DFT (r2SCAN) run on hexagonal Zr6CoSe2 in P-62m finished: calculated band-gap energy = 0.00 eV